{"compound": "InGaZnO₄ (amorphous, quench rate = 3 K/ps)", "system": "O atom (bonded to 1 In and 2 Ga at 1.82 to 2.22 Å), defect-free, melt-quenched sample 8", "method": "r2SCAN with semicore states", "remark": "such values missed their lab check; a learned potential made the glass", "¹⁷O quadrupolar coupling constant C_Q [MHz]": 5.00}